ωB97M-V/SMD//B3LYP-D4 run on the aqueous cleavage of the Si-O bond of Si(OH)3-OSiH3 (a cluster model of SiO2) by H2O2 (keeping its O-O bond), 3 further explicit waters, etchant at 1 mol/L, associative path (remark: this method missed its lab check; in ωB97M-V/SMD it lies below a neighboring minimum, so is no barrier from that side) finished: free energy of TS1 (Si–O formation with H transfer) relative to the isolated reactants at 25 °C = 69.7 kJ/mol
PBE0-D3(BJ)//ωB97X-D3(BJ) run on the gas-phase dissociative electron attachment e⁻ + SiI(NMe2) → SiI⁻ + NMe2 (remark: not checked against measurements) finished: thermodynamic threshold energy at 0 K = 2.20 eV
HISS run on water molecule taken up intact or as two OH groups by an amorphous oxide of indium, gallium and zinc in the atomic ratio 1:3:6, at a site beside a void where it rests at charge 0 as two hydroxyls, with O bonded to Zn at 1.96 Å, Zn at 2.01 Å, Zn at 2.08 Å, and O bonded to Zn at 1.96 Å, Zn at 1.97 Å, Fermi level at the conduction band minimum, against water vapour (remark: a learned potential made the glass; not checked against measurements, and a related check on crystals missed; without dispersion; one site in one model) finished: defect formation energy E^f[X^q] for q = 0 = -1.35 eV
scalar-relativistic r²SCAN run on neutral Li atom interacting with a neutral V atom in vacuum, lowest electronic state found, unrestricted calculation finished: total spin squared ⟨S²⟩ at an interatomic distance of 0.3 Å = 2.00, total spin squared ⟨S²⟩ at an interatomic distance of 0.35 Å = 0.00, total spin squared ⟨S²⟩ at an interatomic distance of 0.4 Å = 0.00, total spin squared ⟨S²⟩ at an interatomic distance of 0.45 Å = 0.00, total spin squared ⟨S²⟩ at an interatomic distance of 0.5 Å = 0.00, total spin squared ⟨S²⟩ at an interatomic distance of 0.6 Å = 0.00